Computed values

DFT-r2SCAN gives La5Ni2Cu in I4/mcm a NN Ni–Ni separation of 2.66 angstrom, a closest La–Ni contact distance of 2.92 angstrom and a closest La–Cu contact distance of 3.27 angstrom.
r²SCAN+rVV10 gives As3AuLa8Te4 in R-3m a closest La–As contact distance of 3.05 angstrom, a closest La–Au contact distance of 3.08 angstrom and a closest La–Te contact distance of 3.25 angstrom.
DFT-r2SCAN predicts that TiW5 in Cmmm has a NN W–W separation of 2.73 angstrom and a closest Ti–W contact distance of 2.74 angstrom.
DFT-r2SCAN gives N3WY in Pmc21 a closest W–N contact distance of 1.80 angstrom and a closest Y–N contact distance of 2.31 angstrom.
DFT-r2SCAN predicts that Ga3NbRh4 in Pmma has a closest Rh–Ga contact distance of 2.60 angstrom and a closest Nb–Rh contact distance of 2.67 angstrom.
DFT-r2SCAN predicts that Au3In5Mg in C2/c has a closest Mg–Au contact distance of 2.79 angstrom and a closest Au–In contact distance of 2.80 angstrom.
r²SCAN+rVV10 gives Bi2FrIn2Na in P-3m1 a closest In–Bi contact distance of 3.06 angstrom, a closest Na–In contact distance of 3.32 angstrom and a closest Fr–Bi contact distance of 4.00 angstrom.
DFT-r2SCAN gives W2FePt in I4/mmm a closest Fe–Pt contact distance of 2.67 angstrom and a NN W–W separation of 2.67 angstrom.
DFT-r2SCAN gives Fe2TaZn in Fm-3m a closest Fe–Zn contact distance of 2.59 angstrom and a closest Ta–Fe contact distance of 2.59 angstrom.
DFT-r2SCAN gives AuPu2Tc in P4/mmm a closest Pu–Tc contact distance of 2.95 angstrom and a closest Pu–Au contact distance of 3.19 angstrom.
r²SCAN+rVV10 predicts that Y6Sb3PSe2 in C2/m has a closest Y–P contact distance of 2.82 angstrom, a closest Y–Se contact distance of 2.94 angstrom and a closest Y–Sb contact distance of 2.99 angstrom.
DFT-r2SCAN predicts that As2CoTi6 in P-62m has a closest Ti–Co contact distance of 2.39 angstrom and a closest Ti–As contact distance of 2.67 angstrom.
DFT-r2SCAN predicts that AgAu2Ca2Zn in Ibam has a closest Au–Zn contact distance of 2.68 angstrom, a closest Ag–Au contact distance of 2.85 angstrom and a closest Ca–Au contact distance of 3.06 angstrom.
r²SCAN+rVV10 gives K4CdBr6 in R-3c a closest Cd–Br contact distance of 2.79 angstrom and a closest K–Br contact distance of 3.21 angstrom.
DFT-r2SCAN gives Y2Zn2Te in R-3m a NN Zn–Zn separation of 2.45 angstrom, a closest Y–Zn contact distance of 3.07 angstrom and a closest Y–Te contact distance of 3.14 angstrom.
DFT-r2SCAN gives EuF6Th in Cmme a closest Th–F contact distance of 2.25 angstrom and a closest Eu–F contact distance of 2.45 angstrom.
DFT-r2SCAN predicts that GeSc in Pnma has a NN Ge–Ge separation of 2.58 angstrom and a closest Sc–Ge contact distance of 2.75 angstrom.
DFT-r2SCAN gives Rh2Ti4Zn3 in C2/m a closest Ti–Rh contact distance of 2.47 angstrom, a closest Ti–Zn contact distance of 2.67 angstrom and a closest Rh–Zn contact distance of 2.71 angstrom.
DFT-r2SCAN predicts that Ni7Sn in P-6m2 has a NN Ni–Ni separation of 2.41 angstrom and a closest Ni–Sn contact distance of 2.55 angstrom.
DFT-r2SCAN predicts that NiPd6Pt in P4/mmm has a closest Ni–Pd contact distance of 2.69 angstrom, a NN Pd–Pd separation of 2.69 angstrom and a closest Pd–Pt contact distance of 2.74 angstrom.
DFT-r2SCAN gives CaHfIr2Zr in I-4m2 a NN Ir–Ir separation of 2.57 angstrom, a closest Hf–Ir contact distance of 2.68 angstrom, a closest Zr–Ir contact distance of 2.68 angstrom and a closest Ca–Ir contact distance of 3.42 angstrom.
DFT-r2SCAN predicts that AuBa4Pt3 in Pmm2 has a closest Pt–Au contact distance of 2.92 angstrom, a NN Pt–Pt separation of 3.02 angstrom and a closest Ba–Pt contact distance of 3.21 angstrom.
DFT-r2SCAN predicts that H5NaO8P2 in P21/c has a closest H–O contact distance of 1.01 angstrom, a closest P–O contact distance of 1.50 angstrom and a closest Na–O contact distance of 2.33 angstrom.
DFT-r2SCAN gives Mn8Ga4CN3 in P-3m1 a closest Mn–C contact distance of 2.01 angstrom, a closest Mn–N contact distance of 2.03 angstrom and a closest Mn–Ga contact distance of 2.62 angstrom.
DFT-r2SCAN predicts that FePt2Zr6 in Amm2 has a closest Zr–Fe contact distance of 2.50 angstrom and a closest Zr–Pt contact distance of 2.80 angstrom.
r²SCAN+U+rVV10 predicts that Br2Cl4In2Ti in C2/m has a closest Ti–Cl contact distance of 2.34 angstrom, a closest Ti–Br contact distance of 2.53 angstrom and a closest In–Cl contact distance of 3.29 angstrom.
DFT-r2SCAN gives CaSi2Sr in Pmc21 a NN Si–Si separation of 2.45 angstrom, a closest Ca–Si contact distance of 3.15 angstrom and a closest Sr–Si contact distance of 3.18 angstrom.
DFT-r2SCAN predicts that F5PtSr in C2/c has a closest Pt–F contact distance of 1.96 angstrom and a closest Sr–F contact distance of 2.36 angstrom.
DFT-r2SCAN gives Nb6SbTe in Pm-3 a NN Nb–Nb separation of 2.64 angstrom, a closest Nb–Sb contact distance of 2.95 angstrom and a closest Nb–Te contact distance of 2.95 angstrom.
r²SCAN+rVV10 predicts that Ag3Cl8Cu in C2/m has a closest Cu–Cl contact distance of 2.28 angstrom and a closest Ag–Cl contact distance of 2.45 angstrom.
DFT-r2SCAN gives Hf2ZrPt in P4/mmm a closest Hf–Pt contact distance of 2.86 angstrom and a closest Hf–Zr contact distance of 3.11 angstrom.
DFT-r2SCAN predicts that O8P2Tl2Zr in P-3 has a closest P–O contact distance of 1.52 angstrom, a closest Zr–O contact distance of 2.08 angstrom and a closest Tl–O contact distance of 2.75 angstrom.